Ca2YAgS4 (space group P2/m, No. 10) was studied in r2SCAN meta-GGA, where its elastic constant (C46) equals 5.5 GPa.
Within r2SCAN meta-GGA, LaAg8Al4 (space group I4/mmm, No. 139) is found to have a shear modulus of 30.6 GPa, a Young's modulus of 83.0 GPa, a Poisson ratio of 0.36, a density of 7.83 g/cm³, a hydrostatic bulk modulus of 96.5 GPa and a universal anisotropy index of 1.3.
Within r2SCAN meta-GGA, La3Au4In7 (space group C2/m, No. 12) (remark: metallic, and in good metals electrons carry most of the heat) is found to have a bulk over shear modulus of 2.21, a longitudinal sound speed of 3.57 km/s, a transverse sound speed of 1.90 km/s, a mean sound speed of 2.12 km/s, a Debye temperature of 218 K and a minimum lattice thermal conductivity of 0.49 W/(m K).
CsAgF3 (space group I4/mcm, No. 140) was studied in r2SCAN meta-GGA, where its gap slope with pressure equals -78.0 meV/GPa, its computed gap slope with log volume equals 3.28 eV, its computed least direct gap slope with log volume equals 2.86 eV, its log moment slope with log volume equals 0.18 and its hydrostatic bulk modulus equals 42.0 GPa.
Ba6PtO5 (space group C2/m, No. 12) was studied in r2SCAN meta-GGA, where its gap slope with pressure equals -29.1 meV/GPa, its computed gap slope with log volume equals 1.88 eV, its computed least direct gap slope with log volume equals 1.76 eV and its hydrostatic bulk modulus equals 64.4 GPa.
C6H13Cl3CoN2 (space group P2_1, No. 4) was studied in r²SCAN+rVV10, where its mean Bader charge (N) equals -1.07 e, its mean Bader charge (H) equals 0.11 e, its mean Bader charge (Co) equals 1.16 e, its mean Bader charge (C) equals 0.26 e and its mean Bader charge (Cl) equals -0.69 e.
Within r²SCAN+U, tetragonal BaGd2Mn2O7 (space group P4_2/mnm, No. 136) is found to have a mean Bader charge (Ba) of 1.56 e, a mean Bader charge (Gd) of 2.13 e, a mean Bader charge (Mn) of 1.77 e and a mean Bader charge (O) of -1.34 e.
Within r²SCAN+rVV10, C9H11AlO2S (space group P-1) is found to have an elastic constant (C11) of 15.5 GPa, an elastic constant (C12) of 8.7 GPa, an elastic constant (C13) of 6.9 GPa, an elastic constant (C22) of 14.8 GPa, an elastic constant (C23) of 5.6 GPa and an elastic constant (C33) of 17.3 GPa.
Within r²SCAN+U, CeNiNpO6 (space group P-31c, No. 163) is found to have an electron density of states mass of 40 m_e, an effective density of conduction states at 300 K of 6.4e+21 per cm³, a distance to the next conduction band of its spin of 0.00 eV, a distance to the conduction bottom of the other spin of 0.05 eV, a hole density of states mass of 37 m_e and an effective density of valence states at 300 K of 5.6e+21 per cm³.
Within r²SCAN+rVV10 shifted to the HSE06 gap, C2H5N3S2 (space group P2_1, No. 4) is found to have a refractive index at 589 nm (at 34° from a) of 1.74, a refractive index at 589 nm (at 35° from c) of 2.11 and a refractive index at 589 nm (along b) of 2.29.
Within r2SCAN meta-GGA, CePd2Ge2 (space group I4/mmm, No. 139) is found to have a net magnetic moment of 0.0 μB/atom.
YAg2ScSe4 (space group P2/m, No. 10) was studied in r2SCAN meta-GGA, where its electrons per atom (filled shells, Ag 4d) equals 9.9, its band centre from the valence band top (filled shells, Ag 4d) equals -3.24 eV, its electrons per atom (filled shells, Y 4d) equals 1.8, its electrons per atom (filled shells, Sc 3d) equals 1.6, its electrons per atom (filled shells, Se 4p) equals 4.8 and its band centre from the valence band top (filled shells, Se 4p) equals -2.67 eV.
Within r2SCAN meta-GGA, La4FeOS6 (space group P63mc) is found to have an electron mass (along c) of 2.2 m_e.
Sr2MnSbO6 (space group I4/m, No. 87) was studied in r²SCAN+SOC, where its magnetic anisotropy constant equals 0.88 MJ/m³, its magnetic anisotropy energy equals 0.69 meV per magnetic atom, its magnetic anisotropy field equals 5.9 T, its magnetic hardness parameter equals 2.82, its bound on the energy product equals 28 kJ/m³ and its spin magnetisation equals 0.37 T.
Within r2SCAN meta-GGA, ZrTa3Co2 (space group Fmm2, No. 42) is found to have an electrons per atom (filled shells, Zr 4d) of 3.2, a band centre from the Fermi level (filled shells, Zr 4d) of -2.15 eV, an electrons per atom (filled shells, Ta 5d) of 4.0, a band centre from the Fermi level (filled shells, Ta 5d) of -2.10 eV, an electrons per atom (filled shells, Co 3d) of 7.9 and a band centre from the Fermi level (filled shells, Co 3d) of -2.09 eV.
Within HSE06 hybrid DFT, CsCuScTe3 (space group P2_1/m, No. 11) is found to have a computed band gap of 0.0 eV.
Within r2SCAN meta-GGA, Pt2Au3 (space group R-3m, No. 166) is found to have a states at Fermi level with spin-orbit coupling of 0.46 per eV per atom.
Ta5Ga4 (space group P6_3/mcm, No. 193) was studied in r2SCAN meta-GGA, where its resistivity times mean free path along worst axis equals 29.4 ×10⁻¹⁶ Ω m².
Within r2SCAN meta-GGA, CaMg3Ta2N6 (space group C2/m) is found to have a mean Bader charge (Ca) of 1.41 e, a mean Bader charge (Mg) of 1.72 e, a mean Bader charge (Ta) of 2.55 e and a mean Bader charge (N) of -1.95 e.
Within r2SCAN meta-GGA, HoPdGa2 (space group Cmcm, No. 63) is found to have a nearest neighbours (Ga–Ga) of 2.57 Å, a nearest neighbours (Pd–Ga) of 2.64 Å and a nearest neighbours (Ho–Pd) of 2.90 Å.
Within r2SCAN meta-GGA, YRuAl (space group Pnma, No. 62) is found to have a field gradient Vzz (Al) of -1.27 ×10²¹ V/m², a field gradient's asymmetry (Al) of 0.33, a quadrupole coupling size (Al) of 4.49 MHz and a highest NQR line (Al) of 1.32 MHz.
Sr3Pt3In (space group C2/m, No. 12) was studied in r2SCAN meta-GGA, where its mean Bader basin volume (Sr) equals 20.1 Å³, its mean Bader basin volume (Pt) equals 33.6 Å³ and its mean Bader basin volume (In) equals 22.0 Å³.
Within r2SCAN meta-GGA, AgBiCuO4 (space group Imma, No. 74) is found to have a mean spins with what they induce (Cu) of 1 μB.
Zr3CuGa3 (space group C2/m, No. 12) was studied in r2SCAN meta-GGA, where its electrons per atom (filled shells, Ga 4p) equals 2.5 and its band centre from the Fermi level (filled shells, Ga 4p) equals -2.45 eV.